First-principles data

When half-Heusler ErNiSb is calculated with r2SCAN, the DOS within ~0.2 eV of EF is 2.064 states/eV per atom, the average electron speed at the Fermi level is 0.188 10⁵ m/s, the spin polarization ratio near the Fermi energy is -98.93 % and the maximum atom-resolved spin moment is 2.884 μ_B.